Simulation summary

We ran HSEsol on RhSn in Pm-3m, #221 (remark: doubtful: it includes the strain energy of another functional's geometry) and found that its total-energy difference E − E_P213 is 165.6 meV per atom.

We ran PBEsol on BaSrCa2Zn4Si4 in C2/m and found that its volume is 22.4 Å³ per atom.

When CO2 in Pbcn, #60 (P = 6 GPa) is calculated with evGW0@r²SCAN, the calculated direct band gap is 10.95 eV.

When MgPb3Se2Te2 in R3m, #160 is calculated with PET-OMat-S (machine-learned potential), the second-order elastic constant C44 is 26.14 GPa, the ν_H is 0.292, the longitudinal sound velocity v_l (polycrystalline) is 3.023 km s⁻¹, the polycrystalline transverse sound velocity is 1.640 km s⁻¹ and the Debye temperature from elastic constants is 174.5 K.

When Mo5Ge3 in I4/mcm, #140 (strained +2.25% in shear between [100] and [001]) is calculated with HISS, the calculated E_gap is 0.00 eV. Experimentally, unstrained Mo5Ge3 (I4/mcm) has a band gap of 0 eV (metallic, no gap).

We ran HSE06 on Zr4PtCu in I422, #97 (under biaxial strain of -2% in the (100) plane) and found that its calculated E_gap is 0.00 eV.

We ran r²SCAN on Co2Pt3Ni2 in Cm, #8 and found that its average distance from the Co site to its 12 nearest neighbors is 2.636 Å.

We ran HISS on C2N2O6S2 in C2/c, #15 and found that its calculated E_gap is 6.08 eV.